Calculated properties

Compound; Symmetry; Case; Functional; Result
Co₄Pt₃Sn; P4̄m2; double counting: fixed, kelvin: 600; PBEsol+DMFT at 600 K with a fixed double counting, paramagnetic; "paramagnet's gap by DMFT 0.0 eV; mass enhancement by DMFT 3.3; electronic heat capacity coefficient γ by DMFT, per formula unit 188.0 mJ/(mol K²); paramagnet's largest lasting local moment along one axis by DMFT 1.3 μB; largest instantaneous local moment along one axis by DMFT 1.81 μB"
NaV₂F₆; P4/n; -; PBE+U; density 3.13 g/cm³
Rb2FeO3; C2/c; -; DFT (r2SCAN); "density 4.53 g/cm³; cohesive energy 4.07 eV/atom"
Nb₄Tl₂C₃; P3̄m1; -; DFT (r2SCAN); "shear modulus 53.3 GPa; Young's modulus 144 GPa"